tetragonal MgF2(100)/rhombohedral ZnSnF6(01-12) heterojunction, lattice match 2
functional: r²SCAN+rVV10 with HSE06 band edges
valence offset (film less substrate): -0.220 eV
conduction offset (film less substrate): 3.09 eV